Computed values

We ran HSE06 (relaxed in HSE06) + transition-state theory with r²SCAN prefactors on interstitial hydrogen in amorphous indium gallium oxide (In:Ga = 3:1) (180-atom cell, configuration 4) (remark: a learned potential made the glass; the activation energy is too high, to judge by measurements) and found that its log10 of the defect's diffusivity in cm²/s (charge +1, at 100 °C) is -15.6, its log10 of the defect's diffusivity in cm²/s (charge +1, at 200 °C) is -12.7, its log10 of the defect's diffusivity in cm²/s (charge +1, at 300 °C) is -10.8 and its log10 of the defect's diffusivity in cm²/s (charge +1, at 400 °C) is -9.5.
We ran LAK on r²SCAN geometries on an O atom (bonded to 3 In; 3.86 Å from the defect) at an O vacancy (charge 0; the missing O was bonded to 3 In; nearest metals In at 1.9 Å, In at 2.4 Å, In at 3.1 Å, In at 3.7 Å and In at 3.8 Å) in a-In<sub>2</sub>O<sub>3</sub> (remark: such values missed their lab check; a learned potential made the glass; the structure isn't a minimum in HSE06; it may ionize in a larger cell; includes a lasting rearrangement of the glass) and found that its quadrupole coupling C_Q of ¹⁷O is 3.58 MHz.
We ran rev-vdW-DF2 on OSiO on Rh(111) (remark: this method missed its lab check) and found that its formation energy (against H2O(g), SiH4(g) and H2(g)) is -1.30 eV.
We ran r2SCAN on an In atom (bonded to 5 O; 2.55 Å from the defect) at interstitial H (charge -1; as a hydroxyl; nearest metals In at 2.4 Å, In at 2.4 Å, In at 2.5 Å, In at 2.9 Å and Ga at 3.0 Å) in amorphous multicomponent oxide with In, Ga and Zn cations in a mole ratio of 4:1:1 (remark: not checked against measurements; a learned potential made the glass; metals trap two of the electrons, and in HSE06 such forms are almost never as stable as charge +1; includes a lasting rearrangement of the glass; without the cell's charged background, about 0.2 eV higher per unit of positive charge; with the core hole its sign may differ) and found that its initial-state In 1s binding-energy shift (relative to its element's mean in the defect-free film) is 0.10 eV and its initial-state In 1s binding-energy shift (relative to the same atom without the defect) is 0.04 eV.
We ran r2SCAN on a Ga atom (bonded to 4 O; 3.08 Å from the defect) at interstitial H (charge +1; as a hydroxyl; nearest metals Zn at 2.3 Å, In at 2.5 Å, Zn at 2.8 Å, In at 2.9 Å and Zn at 3.1 Å) in amorphous InGaZnO4 (cooled at 270 K/ps) (remark: not checked against measurements; a learned potential made the glass; without the cell's charged background, about 0.2 eV higher per unit of positive charge; with the core hole its sign may differ) and found that its initial-state Ga 1s binding-energy shift (relative to its element's mean in the defect-free film) is -0.07 eV and its initial-state Ga 1s binding-energy shift (relative to the same atom without the defect) is 0.12 eV.
We ran r²SCAN ΔSCF on an O atom (of a hydroxyl; neighbours Ga at 1.90 Å (which has 4 O), Ga at 1.93 Å (5 O); H at 0.997 Å; 1.0 Å from the defect) at an O vacancy holding two H (charge +2; as one H on metal and a hydroxyl; the missing O was bonded to 1 In and 3 Ga; nearest metals Ga at 1.9 Å, Ga at 2.2 Å, Ga at 2.3 Å, In at 2.5 Å and Ga at 3.6 Å) in indium gallium oxide (amorphous, 1 In per 5 Ga) (remark: a learned potential made the glass; without the cell's charged background, about 0.2 eV higher per unit of positive charge) and found that its core-level O 1s binding-energy shift (relative to its element's mean in the defect-free film) is 1.92 eV.
When the coincidence interface of Cu(111) with Ti-terminated TiN(111) (coincidence-site match of 4:3 surface cells, θ = 30°, TiN strain -2.4%, -2.4%) is calculated with r²SCAN+rVV10 (remark: not checked against measurements; an idealized interface), the work of cleaving inside the Cu, leaving its interfacial layer attached is 3.58 J/m².
We ran r²SCAN-D4//ωB97X-D3(BJ) on cleavage of the GaF–OH bond in gas-phase GaF(OH) (remark: not checked against measurements) and found that its bond dissociation energy at 0 K is 2.03 eV.
We ran r²SCAN + T-matrix and Boltzmann transport on an antimony substitutional on aluminum (Sb<sub>Al</sub>) in AlN (defects of charge +2 at 1×10²⁰ cm⁻³, no scattering by free electrons or holes, mean over crystal directions) (remark: this method missed its lab check on dopants that give free carriers; the defect's scattering is probably a little low) and found that its lattice thermal conductivity at 300 K (free paths limited by boundaries to 20 nm) is 28.0 W/(m K), its lattice thermal conductivity at 300 K (free paths limited by boundaries to 100 nm) is 55.3 W/(m K) and its lattice thermal conductivity at 300 K (free paths limited by boundaries to 1000 nm) is 83.7 W/(m K).
When a zinc interstitial (Zn<sub>i</sub>) in Ti<sub>5</sub>Si<sub>3</sub> (space group P6<sub>3</sub>/mcm) is calculated with r2SCAN, the magnetic moment of Zn is 0.03 μB, the relaxation volume is 14.2 Å³, the shortest Zn-Ti distance is 2.47 Å and the shortest Zn-Si distance is 3.16 Å.
When a free-standing (110) slab, 2.96 nm thick, of Al (space group Fm-3m) (21 monolayers, 300 K, transport along [1-10]) is calculated with RPBE on rescaled r²SCAN geometries (remark: not checked against measurements), the ballistic conductance per width (Fermi level shifted by -0.2 eV) is 47.3 G₀/nm, the ballistic conductance per width (Fermi level shifted by -0.1 eV) is 49.0 G₀/nm, the ballistic conductance per width (Fermi level shifted by +0.1 eV) is 50.1 G₀/nm and the ballistic conductance per width (Fermi level shifted by +0.2 eV) is 51.0 G₀/nm.
When Si(nPr)(OMe)3 adsorbed on TiN(111), with a full layer of NH in the places of the next N (adsorbed without dissociation, 0.68/nm²) is calculated with r²SCAN+rVV10 (remark: an idealized termination), the net Bader charge on the adsorbate is -0.02 e and the work function change on adsorption is -0.27 eV.
When an unsupported (110) slab of rutile TiO<sub>2</sub> (space group P42/mnm) containing 4 cation layers (2 adsorbed H<sub>2</sub>O per face in a 2×1 cell (38 Å²)) is calculated with r²SCAN+rVV10 (remark: the same calculation in HSE06 missed its lab check; sensitive to the arrangement of H; the k-mesh can miss a band edge), the ionisation energy (from the bulk band edge, mean of both faces) is 6.18 eV.
We ran ωB97X-D3(BJ) on Ir(acac) + HCl → IrH(acac)Cl (oxidative addition, gas phase) (acac: acetylacetonate) and found that its Hirshfeld charge on the Ir in the first reactant is 0.05 e, its Cl-H distance (reacting bond in the second reactant) is 1.28 Å, its Cl-H Mayer bond order (reacting bond in the second reactant) is 0.99 and its Hirshfeld charge on the Cl in the second reactant is -0.13 e.
When the gas-phase dissociation OiPr → MeCHO + CH3 (parent molecule: isopropoxyl radical) is calculated with PBE0-D3(BJ)//ωB97X-D3(BJ) (remark: not checked against measurements), the bond dissociation energy at 0 K is 0.40 eV.
We ran HSE06 on r²SCAN+rVV10 geometries on La-doped anatase TiO<sub>2</sub> with 1 La on the Ti sublattice and 1 Li at interstitial sites per 8 f.u. (stress-free P1 structure, lowest-energy arrangement identified) (remark: not checked against measurements) and found that its calculated band gap is 3.33 eV.
We ran LAK on r²SCAN geometries on an O atom (bonded to 3 Ga; 2.22 Å from the defect) at an O vacancy (charge +2; the missing O was bonded to 4 Ga; nearest metals Ga at 2.1 Å, Ga at 2.1 Å, Ga at 2.1 Å, Ga at 2.2 Å and Ga at 3.3 Å) in amorphous In-Ga oxide (In:Ga = 1:2) (remark: such values missed their lab check; a learned potential made the glass) and found that its quadrupole coupling C_Q of ¹⁷O is 5.40 MHz.
When the gas-phase reaction SiH3Cl + H2O → SiH3(OH) + HCl is calculated with CCSD(T)//PBE0-D3(BJ) (remark: not checked against measurements; the barrier from the reactants' complex may be much higher), the activation enthalpy at 298 K (one step, from separated reactants) is 89.0 kJ/mol.
We ran r²SCAN+rVV10 on one Ti atom on free-standing graphene with a single C vacancy, at 6% biaxial tension (where it lands) (remark: this method missed its lab check) and found that its distance from the sheet's mid-plane is 0.97 Å.
We ran transition-state theory on r²SCAN+rVV10 on the reaction O-[C3H9Si]* + MoF6 → O-MoF5* + [C3H9Si]F at a full inhibitor layer of (dimethylamino)trimethylsilane (bound by SiMe3(NMe2) + H* → SiC3H9* + C2H7N; 2.8 per nm²), less one molecule per cell, on amorphous SiO2 with 4.1 OH per nm² (1.45 nm² cell, gas at 10 Pa) (remark: not checked against measurements; an unconfirmed saddle; one patch of a glass that a learned potential made; the separated products may be too high; the slab has a lower form; with estimated vibrations) and found that its log10 of the net rate per site in s⁻¹, ignoring competing reactions (250 °C) is -10.8, its log10 of the net rate per site in s⁻¹, ignoring competing reactions (400 °C) is -8.5 and its log10 of the net rate per site in s⁻¹, ignoring competing reactions (550 °C) is -6.9.
We ran rev-vdW-DF2 on loss of one F atom from adsorbed SiF<sub>3</sub>N(CH<sub>3</sub>)<sub>2</sub> to the surface, forming SiF<sub>2</sub>N(CH<sub>3</sub>)<sub>2</sub>* and F*, on Si-terminated Mo<sub>3</sub>Si(110) (remark: this method missed its lab check; the barrier may be too low, as DFT didn't follow the whole path; DFT didn't follow the whole path) and found that its activation barrier from the adsorbed reactant is 0.43 eV and its energy of the transition state relative to the gas-phase reactant is -0.16 eV.
When gaseous Al(OH)⁺ (doublet, cation of: hydroxoaluminium) is calculated with ωB97X-D3(BJ), the Al-O distance is 1.600 Å.
When Zn in place of one W atom 1.5 Å below the W(100) surface is calculated with RPBE on rescaled rev-vdW-DF2 geometries (remark: the same calculation in rev-vdW-DF2 missed its lab check on pure metals), the substitution energy (Zn taken from solid Zn, W returned to solid W) is 1.33 eV and the segregation energy (from the like site 4.6 Å deep, negative if this site is favored) is -0.12 eV.
We ran ωB97M-V//ωB97X-D3(BJ) on the gas-phase dissociation ZrBr → Zr + Br (remark: not checked against measurements; includes a large, rough spin-orbit shift; a ground state's spin is unsure; an atom's spin-orbit lowering may be too small) and found that its bond dissociation energy at 0 K is 3.90 eV.
We ran ωB97M-V/SMD//B3LYP-D4 on the second transition state in the aqueous cleavage of the Si-O bond of Si(OH)2F-OSiH3 (a cluster model of SiO2) by water (helped by H2PO4⁻) (3 further explicit waters, etchant at 1 mol/L, associative path; at this point: H transfer) and found that its Si-O Wiberg bond order (bond to the leaving group) is 0.68, its intrinsic atomic orbital charge on the central Si is 1.91 e and its intrinsic atomic orbital charge on the leaving O is -1.02 e.
When a silver interstitial (Ag<sub>i</sub>) in m-HfO<sub>2</sub> (μ<sub>tot</sub>(q = +2) = 1 μB, μ<sub>tot</sub>(q = +1) = 0 μB) is calculated with HSE06 (remark: such energies were too low in their lab check), the vertical emission energy if radiative (electron capture at charge +2) is 2.72 eV and the vertical photoionization energy (electron release from charge +1) is 5.61 eV.
We ran transition-state theory on RPBE//r²SCAN+rVV10 on the reaction GeH3* → GeH2* + H* (decomposition of an adsorbed fragment; the group's H moves to a surface Si atom that is three or more bonds from its site, and its Ge atom bonds to a surface Ge atom that is two bonds from its site) at the two atoms of one dimer (Si-GeH3 and Si-H) on otherwise bare Si(001)-2×1 with one Ge atom in the nearest like top site that isn't bonded to the site (2.36 nm² slab cell) (remark: r2SCAN+rVV10 missed its lab check on barriers; a bare dimer is flat rather than buckled in some state; a lower path may exist; a spin crossing wasn't calculated; a structure isn't fully relaxed) and found that its log10 of the rate constant of crossing the barrier in s⁻¹ (400 °C) is 6.7, its log10 of the rate constant of crossing the barrier in s⁻¹ (600 °C) is 8.1, its log10 of the rate constant of crossing the barrier in s⁻¹ (800 °C) is 9.0 and its log10 of the rate constant of crossing the barrier in s⁻¹ (1000 °C) is 9.6.
When an interstitial O<sub>2</sub> in amorphous InGaZnO_x (In:Ga:Zn = 1:3:6) (E<sub>F</sub> at the conduction band minimum, O<sub>2</sub> gas reservoir, average for sites adjoining voids) is calculated with DD-PBE0 (remark: a learned potential made the glass; not checked against measurements, and a related check on crystals missed; without dispersion), the formation energy (charge 0) is 0.81 eV, the formation energy (charge -1) is -0.39 eV and the formation energy (charge -2) is -1.55 eV.
When w-Al<sub>0.75</sub>Sc<sub>0.25</sub>N:Ga with Ga at 16.7% of cation sites ((0001) thin film under -2% biaxial strain, one quasirandom Al<sub>28</sub>Sc<sub>12</sub>Ga<sub>8</sub>N<sub>48</sub> supercell) is calculated with PBEsol (remark: not checked against measurements), the lattice constant a is 3.168 Å and the lattice constant c is 5.149 Å.
When Ge–H cleavage of GeH(GeH<sub>3</sub>)(OH)-H by OH⁻ (germanium cluster model, aqueous) (3 extra explicit H2O, [etchant] = 1 M, associative pathway) is calculated with ωB97M-V/C-PCM//B3LYP-D4 (remark: this method missed its lab check), the Gibbs energy of the product complex relative to the separated reactants (25 °C) is 0.9 kJ/mol.
We ran LAK on r²SCAN geometries on an O atom (bonded to 2 In, 1 Ga and 1 Zn; 3.18 Å from the defect) at an O vacancy (charge 0; the missing O was bonded to 2 In and 1 Ga; nearest metals In at 1.7 Å, In at 1.8 Å, Ga at 2.4 Å, In at 3.0 Å and Ga at 3.4 Å) in amorphous multicomponent oxide with In, Ga and Zn cations in a mole ratio of 3:2:1 (remark: such values missed their lab check; a learned potential made the glass) and found that its quadrupole coupling C_Q of ¹⁷O is 1.07 MHz.
We ran optB88-vdW//rev-vdW-DF2 on the reaction TiBr4* + SiCl3* → TiBr3* + SiBrCl3* on Si-terminated C49-TiSi2(021) (axes a < c < b) (remark: this method puts whole depositions too far uphill; the surface itself rearranges) and found that its reaction energy (each species adsorbed separately) is -0.14 eV.